First-principles data

CaSnC₄N₄S₄ (C2, monoclinic) / PET-OMAD-S (machine-learned potential) / lowest optical phonon frequency at Γ (imaginary shown as negative) 48.96 cm^-1
H-phase Ti₂AlN, +2% uniaxial deformation along [11̄00] / PBEsol / lowest optical phonon frequency at Γ (imaginary shown as negative) 105.4 cm^-1
Hf₂Mn₃Ir intermetallic (R3̄m, rhombohedral), -1% isotropic strain within the (112̄0) plane / PBEsol (remark: not the ground state; doubtful) / lowest optical phonon frequency at Γ (imaginary shown as negative) 98.64 cm^-1
gallium(III) nitride / r2SCAN / lowest optical phonon frequency at Γ (imaginary shown as negative) 142.6 cm^-1 / Tr(κL)/3 at 300 K 232.8 W/m·K / κL perpendicular to c at 300 K 235.2 W/m·K / κL,c(300 K) 228.0 W/m·K / average κL at 300 K (isotopically pure) 318.2 W/m·K; vs experiment: thermal conductivity 210 W/(m K) (hexagonal), thermal conductivity 2 W/(cm K) (single crystal, 1e+18 carriers per cm³, in the basal plane, 298 K, n-type, laser flash), thermal conductivity 200 W/(m K) (along c)
indium gallium aluminum nitride InGaAl₂N₄ (I4̄, tetragonal) / PBEsol / lowest optical phonon frequency at Γ (imaginary shown as negative) 175.1 cm^-1
Sr₂Ni₂Si₅Ge (Amm2, orthorhombic), under an applied pressure of 6 GPa / r2SCAN / lowest optical phonon frequency at Γ (imaginary shown as negative) 116.0 cm^-1
Heusler Co2MnSb (Fm-3m), at 3 GPa / PBEsol / lowest optical phonon frequency at Γ (imaginary shown as negative) 205.7 cm^-1
LiBa₄CuC₂O₁₀ (I4̄2m, tetragonal), +1.5% uniaxial deformation along [100], cell otherwise fixed / PBEsol / lowest optical phonon frequency at Γ (imaginary shown as negative) 54.64 cm^-1
α-germanium monotelluride, +1% uniaxial deformation along [11̄00] / LDA / lowest optical phonon frequency at Γ (imaginary shown as negative) 72.68 cm^-1
zinc nickel oxide Zn₅NiO₆ (C2/m, monoclinic), +4.5% shear deformation between [100] and [010] / PET-OMat-S (machine-learned potential) / lowest optical phonon frequency at Γ (imaginary shown as negative) 117.5 cm^-1
Ti₅MoCo₄ intermetallic (P4/mmm, tetragonal), -1.5% isotropic strain within the (110) plane / EAM (force field) / lowest optical phonon frequency at Γ (imaginary shown as negative) 73.27 cm^-1
In3AlP3As (Cm), on the lattice of In3AlP3Sb / r2SCAN / lowest optical phonon frequency at Γ (imaginary shown as negative) 56.38 cm^-1
iron aluminum silicide Fe₄Al₃Si (P4/mmm, tetragonal) / r2SCAN (remark: doubtful: it relaxed to a cell whose proportions differ from the given one's by over 8%) / lowest optical phonon frequency at Γ (imaginary shown as negative) 121.8 cm^-1
As2SSe2 (R-3m), +3% biaxial strain in the (0001) plane, other dimensions held / rVV10 / lowest optical phonon frequency at Γ (imaginary shown as negative) -68.86 cm^-1
hafnium niobium titanium carbide HfNbTi₂C₄ (Pmm2, orthorhombic) / PET-OMAD-S (machine-learned potential) / lowest optical phonon frequency at Γ (imaginary shown as negative) 158.3 cm^-1
AsTeCl (P6₃mc, hexagonal) / rev-vdW-DF2 / lowest optical phonon frequency at Γ (imaginary shown as negative) 24.74 cm^-1 / κL,c(300 K) 0.976 W/m·K
3R-TaS2 (R3m), +1% biaxial strain in the (0001) plane / HSE06+D3(BJ) / lowest optical phonon frequency at Γ (imaginary shown as negative) 244.1 cm^-1
WPdPt (Cmcm) / r2SCAN / lowest optical phonon frequency at Γ (imaginary shown as negative) 81.76 cm^-1
Mg2NiN2 (C2/m), +3% biaxial strain in the (001) plane, other dimensions held / PBEsol / lowest optical phonon frequency at Γ (imaginary shown as negative) 134.7 cm^-1
ZrSn2S4Se2 (P3m1), +1.5% uniaxial strain along [11-20] / MACE-MPA-0+D3(BJ) (machine-learned potential) / lowest optical phonon frequency at Γ (imaginary shown as negative) 22.07 cm^-1
zirconium vanadium tungsten silicide ZrVWSi₆ (Fmm2, orthorhombic) / PBEsol / lowest optical phonon frequency at Γ (imaginary shown as negative) 123.6 cm^-1 / λe-ph 0.302 / 300 K electron mean free path 8.931 nm
thallium tantalum selenide (I4̄3m, cubic), at the lattice parameters of Tl₃TaS₄ / PET-OMat-S (machine-learned potential) / lowest optical phonon frequency at Γ (imaginary shown as negative) 24.16 cm^-1
Ga₂BiPO₈ (Cmmm, orthorhombic) / PBEsol (remark: doubtful: differences from other cells or methods may come from unequal k-meshes, smearings or other settings) / lowest optical phonon frequency at Γ (imaginary shown as negative) 92.41 cm^-1
Ti₃In intermetallic (I4/mmm, tetragonal), +2% uniaxial deformation along [001], cell otherwise fixed / MACE-MPA-0 (machine-learned potential) / lowest optical phonon frequency at Γ (imaginary shown as negative) 116.0 cm^-1
Si₃Ge₃N₈ (R3̄m, rhombohedral) / PET-MAD-S 1.6 (machine-learned potential) / lowest optical phonon frequency at Γ (imaginary shown as negative) 158.6 cm^-1 / Tr(κL)/3 at 300 K 46.47 W/m·K / κL perpendicular to c at 300 K 43.30 W/m·K / κL,c(300 K) 52.81 W/m·K / average κL at 300 K (isotopically pure) 50.08 W/m·K
WMoRhRu intermetallic (Pmmm, orthorhombic) / r2SCAN / lowest optical phonon frequency at Γ (imaginary shown as negative) 106.9 cm^-1 / λe-ph 0.565 / 300 K electron mean free path 7.334 nm
Ta2AlCo5 (C222) / MACE-MPA-0 (machine-learned potential) / lowest optical phonon frequency at Γ (imaginary shown as negative) 73.33 cm^-1
strontium tin oxide SrSn₃O₄ (P6̄2c, hexagonal) / MACE-MPA-0 (machine-learned potential) / lowest optical phonon frequency at Γ (imaginary shown as negative) -119.3 cm^-1
Sn6SiO8 (F-43m), at 2.5 GPa / MACE-MPA-0 (machine-learned potential) / lowest optical phonon frequency at Γ (imaginary shown as negative) 27.40 cm^-1
3R-LaCuO₂, +2.4% isotropic strain within the (0001) plane / PBEsol / lowest optical phonon frequency at Γ (imaginary shown as negative) 110.4 cm^-1
BaPdZn₃ intermetallic (I4mm, tetragonal) / PET-OMAD-S (machine-learned potential) / lowest optical phonon frequency at Γ (imaginary shown as negative) 62.64 cm^-1
In₃GaP₃Sb (R3m, rhombohedral) / r2SCAN / lowest optical phonon frequency at Γ (imaginary shown as negative) 40.11 cm^-1